Computed values

Task: estimate the r2SCAN result for an O atom (bonded to 3 Ga; 2.92 Å from the defect) at an O vacancy (charge +2; the missing O was bonded to 3 Ga; nearest metals Ga at 2.0 Å, Ga at 2.2 Å, Ga at 2.3 Å, Ga at 3.2 Å and Ga at 3.9 Å) in amorphous In-Ga oxide (In:Ga = 1:5) (remark: such values missed their lab check; a learned potential made the glass).
Answer: nuclear quadrupole coupling constant C_Q of ¹⁷O 5.54 MHz and η_Q 0.37

Q: What does r2SCAN ΔSCF on r2SCAN+rVV10 geometries give for a C atom (in C5H9O2; bonded to 4 C) of reacted tBuCOOH (split into C5H9O2 (on Si) and H (on O)) on dried a-SiO₂ slab with a free OH coverage of 1.4 nm⁻² and strained Si exposed at the surface (adsorbed at a surface density of 0.69 × 10¹⁴ per cm²) (remark: not checked against measurements; one small patch, and a learned potential made the glass; the surface is metastable, as it has a lower form; other products may be lower)?
A: The core-level C 1s binding-energy shift (relative to C bonded to 4 C in gaseous tBuCOOH) is 0.06 eV, the initial-state part of the C 1s shift (relative to C bonded to 4 C in gaseous tBuCOOH) is 0.69 eV and the final-state (screening) part of the C 1s shift (relative to C bonded to 4 C in gaseous tBuCOOH) is -0.63 eV.

Task: estimate the r2SCAN+rVV10 result for a surface O atom (bonded to 3 In, and to Hf of the adsorbate; 0.3 Å below the adsorbate-free surface's top heavy atom) beside the adsorbed product of the step O-H* + Hf(NMe2)4 → O-Hf(NMe2)3* + HNMe2 on hydroxylated (111) surface of bixbyite-type In₂O₃ with a bridging OH coverage of 3.4 nm⁻² (adsorbed at a surface density of 0.56 × 10¹⁴ per cm²) (remark: the product may have lower forms).
Answer: min. O-In bond distance 2.17 Å, O-In bond length (max) 2.40 Å and d(O–Hf_ads) 2.04 Å

Q: What does scalar-relativistic LDA give for an isolated pair of neutral Be and La atoms (lowest electronic state found, head-on collision, by centre-of-mass energy) (remark: not checked against measurements)?
A: The r_min(E = 1 eV) is 1.829 Å, the r_min(E = 3 eV) is 1.638 Å, the r_min(E = 10 eV) is 1.369 Å, the r_min(E = 30 eV) is 1.123 Å, the r_min(E = 100 eV) is 0.829 Å and the r_min(E = 300 eV) is 0.594 Å.

Task: estimate the r2SCAN+rVV10//rev-vdW-DF2 result for the reaction Me-amd* + HI* → HMe-amd* + I* on Rh(111) (HMe-amd: N,N'-dimethylacetamidine, Me-amd: N,N'-dimethylacetamidinate) (remark: the same calculation in rev-vdW-DF2 missed its lab check; the slab's lower magnetic state isn't used).
Answer: activation barrier with respect to the separately adsorbed reactants 0.15 eV

Q: What does LC-ωPBE-D3(BJ)/SMD//B3LYP-D4 give for the reaction HCl + Al(OH)₂(OAl(OH)₂(H₂O))(H₂O) → AlCl(OH)₂(H₂O) + Al(OH)₃(H₂O) in water (1 M undissociated species in pure water, implicit solvent only) (remark: checked against only a few measurements)?
A: The ΔG at 25 °C is 1.3 kJ/mol.

Q: What does HSE06 give for Cu at the Hf position in HfZrO₄ (hafnium zirconium oxide) [Pc, no. 7] (polar orthorhombic phase, Hf and Zr in alternate (001) planes, charge -2, spin 1/2, about C1 symmetry, nucleus: Hf with 7 O at 2.04 to 2.30 Å, 3.65 Å from the atom with the most spin) (remark: hardly checked against measurements for such a metal; the isotropic part lacks core polarization)?
A: The isotropic component of the ¹⁷⁷Hf hyperfine tensor is 2.29 MHz and the dipolar ¹⁷⁷Hf hyperfine coupling constant T (A∥ = a_iso + 2T) is 0.44 MHz.

Q: What does r2SCAN give for the I1 stacking fault on (0001) in InN [P63mc] (under 3% tensile strain along the plane's normal, counting the work against that constant stress)?
A: The dilatation normal to the fault plane is 0.013 Å and the potential energy offset for electrons across the fault, cation-face side minus anion-face side is -0.070 eV.

Task: estimate the HSE06 result for C on O's site next to a vacancy of O in HfO2 [Pca21] (charge -1, spin 1/2, on the O site with 3 Hf at a mean 2.10 Å and the O site with 4 Hf at a mean 2.18 Å, about C1 symmetry, nucleus: Hf with 5 O at 2.09 to 2.22 Å and 1 C at 2.10 Å, 3.91 Å from the atom with the most spin) (remark: this charge is never the stable one; the electron may be partly the host's own).
Answer: atomic spin population (Voronoi partitioning) 0.136 electrons, s-orbital spin population in the atom's PAW sphere 0.001 electrons, p-orbital spin population in the atom's PAW sphere 0.003 electrons and integrated d spin density inside the atomic PAW sphere 0.054 electrons

Q: What does r2SCAN give for a Ga atom (neighbours O at 1.87, 1.91 and 1.96 Å; nearest metal Ga at 2.89 Å; 1.64 Å from the defect) with the most spin in its sphere at an O vacancy holding one H (charge 0; as H on metal; the missing O was bonded to 3 In and 1 Ga; nearest metals Ga at 1.6 Å, In at 2.3 Å, In at 2.5 Å, In at 3.6 Å and Ga at 3.8 Å) in amorphous In-Ga-Zn-O (In:Ga:Zn = 3:1:1) (remark: not checked against measurements; a learned potential made the glass; it may ionize in a larger cell; this method's Ga and In couplings were 30 to 70% too small in two measured radicals; the isotropic part lacks core polarization; this form is never the stable one in HSE06)?
A: The isotropic hyperfine coupling a_iso of gallium-69 is 3467 MHz, the ⁶⁹Ga principal HFCC (smallest in magnitude) is 3412 MHz, the principal ⁶⁹Ga HFCC (middle in magnitude) is 3413 MHz and the gallium-69 principal hyperfine parameter A of largest magnitude is 3577 MHz.

Q: What does HSE06 give for Si at the O position in alpha-BeO?
A: The ZPL position for hole capture by a center of charge 0 is 4.84 eV, the d_FC (hole capture, initial charge state 0) is 1.13 eV, the avg. phonon energy (h⁺ capture at q = 0) is 105 meV, the lower bound on the Huang–Rhys factor S for hole capture in charge state 0 is 10.8, the ΔE_b (classical, nonradiative hole capture, q = 0) is 3.07 eV and the PL band maximum ħω_max for radiative capture of a VBM hole in charge state 0 is 3.72 eV.

Q: What does LAK + defect scattering theory give for off-center C on Si's site in PdSi [Pnma] (remark: not checked against measurements)?
A: The isotropic average of the dilute-limit defect resistivity per at.% is 27.2 μΩ cm per at.%.

Task: estimate the r2SCAN with semicore states result for an O atom (bonded to 3 Zn at 1.84 to 1.91 Å) in amorphous Ga-Zn oxide (Ga:Zn = 1:1) (defect-free, quenched sample 2) (remark: such values missed their lab check; a learned potential made the glass).
Answer: nuclear quadrupole coupling constant C_Q of ¹⁷O 4.98 MHz

Task: estimate the rev-vdW-DF2 result for Si-terminated TiSi(210) (lattice constants b < c < a) with adsorbed SiHCl₃ (remark: this method missed its lab check; some starts fell apart, so it may be short-lived).
Answer: chemisorption or physisorption energy (negative if bound) -1.45 eV and ΔE_f (vs. HCl(g), SiH₄(g), H₂(g)) -3.87 eV

Task: estimate the PBE0-D3(BJ)//ωB97X-D3(BJ) result for the gas-phase proton-transfer reaction NbI₅ + N₂H₄ → Nb(NH₂NH)I₄ + HI (remark: the same calculation in ωB97M-V missed its lab check on activation energies).
Answer: relative enthalpy ΔH of the singlet TS in step 1 of 2 at 298 K (separated reactants as zero) -59.0 kJ/mol

Task: estimate the PBEsol + Landauer transport result for the Ti-doped Σ3 (112)[1-10] symmetric tilt grain boundary of fcc Al (substituted for Al, areal solute concentration 1.28 atoms/nm²) (remark: the same calculation in r2SCAN missed its lab check on pure metals' clean boundaries; the solute changed the boundary's structure; may not be converged).
Answer: segregation-induced change in GB specific resistance 0.136 fΩ m², RA product 0.432 fΩ m², mean probability of electron backscattering at the interface 39.2 % and conductance per area from the Landauer formula 0.9083 ×10¹⁵ S/m²